Computed values

ZrTiNbN3 (No. 156) was studied in DFT (PBEsol), where its volume equals 11 Å³/atom.
Within HSE12, In2GaAl2Sb5 (R3m) is found to have a volume of 31 Å³/atom.